With DFT (r2SCAN), we obtain for trigonal BaSbAsO₆ (P312, no. 149) an incompressibility of 109 GPa.

With PET-OMat-S (machine-learned potential), we obtain for rhombohedral Co₃Pt₂Ni₃ (R3m, no. 160) an incompressibility of 211 GPa.